Computed values

When the Sc_Hf defect in polar orthorhombic HfO2 (Pca21) (charge 0, spin 1/2, about C1 symmetry, nucleus: Hf with 7 O at 2.03 to 2.24 Å, 2.24 Å from the atom with the most spin) is calculated with DFT-HSE06 (remark: a lower, rearranged state exists; the electron may be partly the host's own; the isotropic part lacks core polarization), the principal component of A(¹⁷⁷Hf) with the smallest absolute value is -14.8 MHz, the ¹⁷⁷Hf principal hyperfine coupling constant (middle by magnitude) is -15.6 MHz and the largest-magnitude principal value of the ¹⁷⁷Hf hyperfine tensor is -15.9 MHz. We ran r²SCAN ΔSCF on a nearest-neighbor F_O–C_O pair in corundum (Al2O3) (charge -3, atom: Al with 1 F at 1.89 Å, 2 O at 1.89 to 1.96 Å and 1 C at 2.07 Å, part of the defect) (remark: such values missed their lab check, which had only other elements) and found that its ΔBE(Al 2p) vs. defect-free bulk is -2.77 eV, its initial-state term of ΔE_B(Al 2p) (defective minus perfect crystal) is -2.07 eV and its core-hole screening component of the aluminum 2p XPS chemical shift vs. the defect-free crystal is -0.70 eV. When an N vacancy with added 2 H near the interface of pseudomorphic Al0.25Ga0.75N on GaN(0001) (1.6 Å inside GaN from interface 1, Al0.25Ga0.75N/GaN on the (0001) Ga face) is calculated with DFT-HSE06 (remark: one site in one model), the total spin moment in charge state +1 is 0.00 μ_B. We ran HSE06 on r²SCAN+rVV10 geometries on HfO2 + 6.25 at.% Y (cation basis), orthorhombic Pbca, antipolar, with 1.56% of O sites empty to balance the dopant charge (ε_xx = ε_yy = -2% referred to the polar phase's (111) plane, this phase's own lowest-energy orientation, one SQS realization, Hf30Y2O63) (remark: not checked against measurements) and found that its energy difference from the polar Pca2_1 film, E − E_film(Pca2_1) is -10.4 meV per formula unit. When a nearest-neighbor B_Si–B_Si pair in sinoite (Si2N2O) (ground-state configuration in each charge state) is calculated with DFT-r2SCAN (remark: not checked against measurements), the relaxation volume in charge state -1 with the Fermi level at the valence band maximum is -16.2 Å³ and the defect relaxation volume in charge state -1 at E_F = E_CBM is -26.8 Å³. When N_O with added H near the a-HfO2/a-InGaZn4O7 interface (6.7 Å into the a-InGaZn4O7 from interface 1) is calculated with DFT-HSE06 (remark: one site in one model; the passivant doesn't stay bonded at the defect; its depth differs with its charge), the total spin moment in charge state +6 is 0.00 μ_B. We ran r²SCAN molecular dynamics on the recoil ejection of CuCl from the surface of initially adsorbate-free Cu(110) slab with Cl added at an areal density of 8.4 nm⁻² (outward-normal kick to the whole CuCl group incl. shared ligands, 7 Cu-Cu, 1 Cu-Cl and 2 Cl-Cu bonds to the surface, Cu 1.82 Å below the highest atom, 0.72 nm² cell, 0 K, single trajectory at 5.587 eV recoil) and found that its strongest force attracting the CuCl species back towards the surface is 2.12 eV/Å, its Δz(CuCl) at peak force is 0.610 Å, its emission angle θ with respect to the surface normal as the CuCl comes clear is 29 °, its translational kinetic energy of CuCl parallel to the surface at the moment of escape is 0.21 eV, its kinetic energy of the CuCl group about its centre of mass as it comes free is 0.20 eV and its kinetic energy of the substrate when the CuCl group clears the surface is 0.57 eV. When atomic Ga on single-layer graphene (isolated adatom) is calculated with DFT-PBEsol (remark: the same calculation in r2SCAN+rVV10 missed its lab check on metal adatoms), the E_ad, free-atom reference (negative for exothermic adsorption) is -1.119 eV. We ran HSE06 on r²SCAN geometries on an O atom (neighbours Ga at 1.85 Å (which has 4 O), Ga at 2.00 Å (6 O), Zn at 2.04 Å (4 O), Zn at 2.18 Å (3 O); 2.87 Å from the defect) at an O vacancy (charge 0; the missing O was bonded to 1 Ga and 2 Zn; nearest metals Zn at 1.4 Å, Ga at 1.7 Å, Zn at 1.9 Å, Ga at 3.1 Å and Ga at 3.4 Å) in amorphous Ga-Zn-O with Ga:Zn = 1:1 (remark: such values missed their lab check; a learned potential made the glass; the sign means little, as η is near 1) and found that its electric quadrupole coupling constant C_Q of the O-17 nucleus is 2.68 MHz and its asymmetry parameter of the nuclear quadrupole interaction is 0.91. We ran DFT-HSE06 on a germanium vacancy close to the interface between SiO2 and Si0.75Ge0.25(001) strained to the Si lattice constant (distance into Si0.75Ge0.25 from interface 2: 6.1 Å, first coordination shell of 1 Ge and 3 Si) (remark: one site in one model; one charge is only metastable; a nearby site is lower; a lower state of another sort isn't counted; this method missed its lab check) and found that its E(+1/0) − E_V, with E_V of Si0.75Ge0.25 is -0.01 eV, its energy from the +1/0 defect transition level up to the Si0.75Ge0.25 CBM is 0.93 eV, its E_t − E_v (+1/0), a-SiO2 is 4.40 eV and its thermodynamic transition level (+1/0), energy below the conduction band minimum of amorphous SiO2 is 3.08 eV. When the Ru_Ti defect in rhombohedral BaTiO3 is calculated with DD-RSH-CAM, the free-to-bound emission linewidth at 300 K (electron capture in charge state +1) is 0.70 eV. When one Ar atom in amorphous CaMgSi2O6 (at one cell's bottleneck, in a ring of 2 Ca, 3 Si and 5 O atoms, centred 1.09 Å from the nearest atom of the undisturbed glass, closest contact Ar to O 2.67 Å) is calculated with r²SCAN on r²SCAN+rVV10 geometries (remark: not checked against measurements; a learned potential made the glass; bonds of the glass change; a lower path may be missing), the permeation energy barrier ΔE_perm (top of the easiest pathway through the glass, with the free gas as zero) is 3.78 eV and the migration barrier from the lowest-energy site to the highest saddle point on the most favorable path through the glass is 2.76 eV.